DFT results

crystal; symmetry; functional; remark; ΔHf [eV/atom]
NbTaC; R3m; GGA-PBE; doubtful: it includes the strain energy of another functional's geometry; -0.49
Ag₂ClBr; Imma; PBE+D3(BJ); doubtful: it includes the strain energy of another functional's geometry; -0.48
Sn6O; P-31m; rev-vdW-DF2; -; -0.19
In₅AlAs₆; Cm; r²SCAN+D4; doubtful: it includes the strain energy of another functional's geometry; -0.41